Q: What does r2SCAN give for rhombohedral Hf5ZnB8 (space group R-3m, rhombohedral)?
A: The E is 391 GPa.